## orthorhombic Ir3B2 [Fdd2]
r²SCAN results
remark: metallic, and in good metals electrons carry most of the heat
Pugh's ratio B/G: 3.39
longitudinal sound velocity: 4.96 km s⁻¹
transverse sound velocity: 2.28 km s⁻¹
average acoustic velocity: 2.57 km s⁻¹
θD: 336 K
κL,min: 1.0 W/m·K

## cubic Y6HfS8 [Fm-3m]
r²SCAN results
Y 4d partial density of states at the Fermi level per eV per Y atom: 0.61
Hf 5d partial density of states at the Fermi level per eV per Hf atom: 1.63
S 3p partial density of states at the Fermi level per eV per S atom: 0.080

## monoclinic Ca3MgP [P21/m]
r2SCAN+rVV10 results
mean atomic volume: 30 Å^3/atom

## orthorhombic Fe3Zn [Cmmm]
r²SCAN results
nearest-neighbour Fe–Fe distance: 2.48 angstrom
nearest-neighbour Zn–Zn distance: 2.50 angstrom